Computed values

bare Si(100) in the p(2×2) buckled-dimer reconstruction, Cl atom (bonded to Al, and to Si of the surface; one of 2 alike) of intact adsorbed AlMeCl2, coverage 0.85 per nm² by r²SCAN+rVV10 (remark: at best metastable, as a reacted form is lower) => bond length Cl-Al 2.33 Å, bond length Cl-Si (to the surface) 2.36 Å, height above the adsorbate-free surface's top heavy atom 1.8 Å
AlN(0001) with 3/4 ML of F (1 ML = one per top-layer Al atom), Cl atom (bonded to Al of the surface; accepting an H bond from F) of reacted HCl (split into Cl (on Al) and H (on F)), coverage 1.00 per nm² by r²SCAN+rVV10 (remark: the slab has an unscreened polarization field; other products may be lower) => bond length Cl-Al (to the surface) 2.21 Å, hydrogen-bond length from H to its acceptor (accepted from F) 1.67 Å, height above the adsorbate-free surface's top heavy atom 0.5 Å
bare NiAl (110) substrate, Cl atom (bonded to Al of the surface; one of 2 alike) of reacted SnCl4 (split into Cl3Sn (on Al and Ni) and Cl (on Al and Ni)), coverage 1.08 per nm² by r²SCAN+rVV10 (remark: other products may be lower) => bond length Cl-Al (to the surface) 2.27 Å, height above the adsorbate-free surface's top heavy atom 2.4 Å
clean α-Al2O3(0001) surface, Cl atom (bonded to Al of the surface) of reacted SnCl4 (split into Cl3Sn (on Al and O) and Cl (on Al)), coverage 0.73 per nm² by r²SCAN+rVV10 (remark: other products may be lower) => bond length Cl-Al (to the surface) 2.14 Å, height above the adsorbate-free surface's top heavy atom 2.6 Å